Computed values

Crystal	Space group	System	Method	Remark	Result
Al2O3/4H-SiC(0001)	-	Al atom (bonded to 2 O at 1.78 to 1.84 Å, 1 C at 2.00 Å and 1 Al at 2.49 Å; 2.0 Å from the defect's centre; 1.1 Å into the amorphous Al2O3 from the interface at the C face (000-1) of 4H-SiC) at an O vacancy (charge -2; 1.8 Å into the amorphous Al2O3 from the interface at the C face (000-1) of 4H-SiC) in a stack	HSE06 ΔSCF	atoms' shifts narrowly missed their lab check; one small model of the interface; the frozen core made Al's shifts 12% off in test molecules	Al 2p CLS vs. mean BE inside defect-free a-Al2O3 -3.06 eV
SiO2/Al0.25Ga0.75N (polar faces)	-	Al atom (bonded to 1 F at 1.67 Å and 3 N at 1.86 to 1.89 Å; bonded to the added F; 0.9 Å into the Al0.25Ga0.75N from the interface at the metal face (0001) of Al0.25Ga0.75N) at a Ga dangling bond (backed by three N) with added F (charge 0; at the interface at the metal face (0001) of Al0.25Ga0.75N) in a stack	r2SCAN ΔSCF on HSE06 geometries	atoms' shifts narrowly missed their lab check; one small model of the interface; the passivant doesn't stay bonded at the defect; the defect has rebonded away from its first site; the frozen core made Al's shifts 12% off in test molecules	shift in the aluminum 2p core-electron binding energy from its mean inside the pristine Al0.25Ga0.75N -0.41 eV
beta-Ga2O3	#12	zinc–aluminum complex (Zn_{Ga}–Al_{Ga}), charge -1, on the Ga site with 6 O at 1.94 to 2.07 Å, atom: Al with 6 O at 1.84 to 2.03 Å, part of the defect	PBEsol ΔSCF on r2SCAN geometries	such values missed their lab check, which had only other elements	Al 2p core-level shift with respect to Al_Ga in the 0 charge state -0.52 eV
metal-insulator-metal stack (amorphous Al2O3, TiN(001) electrodes)	-	Al atom (bonded to 3 O at 1.84 to 1.87 Å; 1.6 Å from the defect's centre; 3.6 Å into the amorphous Al2O3 from the electrode's outer plane) at an O vacancy (2.2 Å into the amorphous Al2O3 from the electrode's outer plane) in a stack	PBEsol ΔSCF on r2SCAN geometries	atoms' shifts narrowly missed their lab check; one small model of the interface; the stack has a lower, rebuilt form; the shift's zero is unsure by a few tenths of an eV; the frozen core made Al's shifts 12% off in test molecules	Al 2p core-level shift (CLS) referenced to the average binding energy 3 to 5.5 Å from the metal in amorphous Al2O3 with the defect absent -0.61 eV; Al 2p core-level shift in the initial-state approximation, referenced to the average over sites 3–5.5 Å from the metal in defect-free a-Al2O3 0.30 eV; total minus initial-state Al 2p binding-energy shift, both referenced to the average 3–5.5 Å from the metal in amorphous Al2O3 without the defect -0.91 eV
Al2O3 on InGaZnO4 (both amorphous)	-	Al atom (bonded to 4 O at 1.71 to 1.78 Å; 4.9 Å from the defect's centre; 0.9 Å into the amorphous Al2O3 from the interface) at an O vacancy with added H (charge +3; 2.1 Å into the amorphous InGaZnO4 from the interface) in a stack	PBEsol ΔSCF on HSE06 geometries	atoms' shifts narrowly missed their lab check; one small model of the interface; includes a wider rearrangement of the stack; an unsure alignment; atoms move off their sites; the passivant doesn't stay bonded at the defect; the frozen core made Al's shifts 12% off in test molecules	Al 2p CLS vs. mean BE inside defect-free a-Al2O3 0.31 eV; initial-state component of the Al 2p binding-energy shift, referenced to the average peak position inside the pristine a-Al2O3 0.38 eV; final-state shift ΔE_FS(Al 2p) vs. the mean line inside a-Al2O3 without the defect -0.07 eV
HfO2 on Al2O3 (both amorphous)	-	Al atom (bonded to 3 O at 1.78 to 1.89 Å and 1 Hf at 3.10 Å; 1.4 Å from the defect's centre; at the interface) at an O vacancy (charge 0; 0.1 Å into the amorphous Al2O3 from the interface) in a stack	HSE06 ΔSCF	atoms' shifts narrowly missed their lab check; one small model of the interface; a lower structure may be missing; the frozen core made Al's shifts 12% off in test molecules	ΔBE (Al 2p, same atom, with defect minus without) -0.95 eV
alpha-Al2O3	R-3c	F on O's site next to La on Al's site, charge +1, atom: Al with 5 O at 1.80 to 1.95 Å and 1 F at 2.00 Å, 2.0 Å from the defect	PBEsol ΔSCF on r2SCAN geometries	such values missed their lab check, which had only other elements	E_B(Al 2p) − E_B(Al 2p, perfect crystal) 0.71 eV
amorphous Al2O3 between Mo(110) electrodes with 6.2 more O per nm²	-	Al atom (bonded to 4 O at 1.79 to 2.08 Å; 1.9 Å from the defect's centre; 2.9 Å into the amorphous Al2O3 from the electrode's outer plane) at an O vacancy (3.7 Å into the amorphous Al2O3 from the electrode's outer plane) in a stack	LAK ΔSCF on r2SCAN geometries	atoms' shifts narrowly missed their lab check; one small model of the interface; the stack has a lower, rebuilt form; a final state screened by an electron from the metal, up to 1 eV under the poorly screened one; the shift's zero is unsure by a few tenths of an eV; the frozen core made Al's shifts 12% off in test molecules	Al 2p core-level shift (CLS) referenced to the average binding energy 3 to 5.5 Å from the metal in amorphous Al2O3 with the defect absent -0.28 eV
Al2O3 on Si(001)	-	Al atom (bonded to 4 O at 1.72 to 1.95 Å; 3.6 Å from the defect's centre; 3.0 Å into the amorphous Al2O3 from the interface) at a Si dangling bond (backed by two Si and one O) (charge +1; 0.1 Å into the Si from the interface) in a stack	HSE06 ΔSCF	atoms' shifts narrowly missed their lab check; one small model of the interface; the frozen core made Al's shifts 12% off in test molecules	Al 2p CLS vs. mean BE inside defect-free a-Al2O3 0.90 eV
pseudomorphic Al0.25Ga0.75N on GaN(0001)	-	Al atom (bonded to 3 N at 1.85 to 1.86 Å; 2.0 Å from the defect's centre; 6.1 Å into the Al0.25Ga0.75N from the interface at the N face (000-1) of GaN) at an N vacancy (charge +1; 6.1 Å into the Al0.25Ga0.75N from the interface at the Ga face (0001) of GaN) in a stack	PBEsol ΔSCF on HSE06 geometries	atoms' shifts narrowly missed their lab check; one small model of the interface; the alloy is an ordered stand-in; the frozen core made Al's shifts 12% off in test molecules	ΔBE (Al 2p, same atom, with defect minus without) 0.73 eV; Al 2p ΔBE, initial-state part (with defect minus without, same atom) 1.07 eV; final-state (screening) contribution to the Al 2p binding energy shift relative to the same atom in the defect-free structure -0.34 eV
C	Fd-3m	Al on C's site next to N on C's site, charge -2, atom: Al with 1 N at 1.68 Å and 3 C at 1.78 to 1.87 Å, part of the defect	r2SCAN ΔSCF	such values missed their lab check, which had only other elements; one k-point can split like atoms by about 0.3 eV	Al 2p core-level shift with respect to Al_C in the -1 charge state -0.43 eV; initial-state Al 2p binding-energy shift with respect to the Al_C defect with charge -1 -0.45 eV; final-state contribution to the Al 2p core-level shift relative to Al on the C site in charge state -1 0.02 eV
Al2O3 on In3GaZn2O8 (both amorphous)	-	Al atom (bonded to 3 O at 1.71 to 1.78 Å and 1 N at 1.89 Å; bonded to the added N; 0.5 Å into the amorphous Al2O3 from the interface) at an O vacancy with added N (charge +1; 0.1 Å into the amorphous In3GaZn2O8 from the interface) in a stack	HSE06 ΔSCF	atoms' shifts narrowly missed their lab check; one small model of the interface; the frozen core made Al's shifts 12% off in test molecules	Al 2p CLS vs. mean BE inside defect-free a-Al2O3 0.34 eV